Simulation summary

| Compound | Space group | Case | Functional | Remark | Result |
|---|---|---|---|---|---|
| AgMgAsO₄ | I-4, #82 | V_O, at the chemical potentials of the host's decomposition phases | r2SCAN with HSE06 band edges | further charges may be stable | formation energy with Fermi level at valence band top (charge +1) 1.09 eV; formation energy with Fermi level at valence band top (charge 0) 2.07 eV |
| KBePO₄ | Pna2₁, #33 | N_O, 4a site at x = 0.25, y = 0.04, z = 0.23, growth conditions giving the lowest defect formation energy | r2SCAN with HSE06 band edges | - | formation energy with Fermi level at valence band top (charge +3) 1.79 eV; formation energy with Fermi level at valence band top (charge +2) 0.86 eV; formation energy with Fermi level at valence band top (charge +1) 1.32 eV; formation energy with Fermi level at valence band top (charge 0) 2.35 eV; formation energy with Fermi level at valence band top (charge -1) 5.52 eV |
| chalcopyrite AgGaSe₂ | - | N_Se, at the chemical potential limit most favorable to the defect | r2SCAN+rVV10 with HSE06 band edges | further charges may be stable | formation energy with Fermi level at valence band top (charge +1) 3.53 eV; formation energy with Fermi level at valence band top (charge 0) 2.82 eV; formation energy with Fermi level at valence band top (charge -1) 3.13 eV |
| Ag2CdGeTe2Se2 | C2 | Ag vacancy, in the growth that favours it most | r2SCAN+rVV10 with HSE06 band edges | - | formation energy with Fermi level at valence band top (charge 0) 0.52 eV; formation energy with Fermi level at valence band top (charge -1) 0.58 eV |
| Mg₂Al₂S₅ | P-3m1, #164 | Al_Mg, at the chemical potential limit most favorable to the defect | r2SCAN+rVV10 with HSE06 band edges | - | formation energy with Fermi level at valence band top (charge +1) -2.04 eV |
| sulvanite Cu₃NbS₄ | P-43m, #215 | Nbᵢ, at the chemical potential limit most favorable to the defect | r2SCAN with HSE06 band edges | - | formation energy with Fermi level at valence band top (charge -2) 10.36 eV |
| CaMgSi₂O₆ | C2/c, #15 | F_O, 8f position, fractional coordinates 0.13, 0.1, 0.69, synthesis conditions most favouring the defect | r2SCAN with HSE06 band edges | - | formation energy with Fermi level at valence band top (charge +1) -2.97 eV; formation energy with Fermi level at valence band top (charge 0) 2.64 eV; formation energy with Fermi level at valence band top (charge -1) 7.13 eV |
| Ba₂BN₂F | Pnma, #62 | O_N, 4c site at fractional coordinates (0.31, 0.25, 0.74), growth optimized for forming this defect | r2SCAN with HSE06 band edges | - | formation energy with Fermi level at valence band top (charge +1) -1.73 eV; formation energy with Fermi level at valence band top (charge -1) 4.42 eV |